Q: What does isotropic Eliashberg theory in r2SCAN give for CuBe2 in Fd-3m (spin-orbit: if heavy)?
A: The isotropic Eliashberg Tc (r2SCAN, SOC-corrected where applicable) is 0.0 K.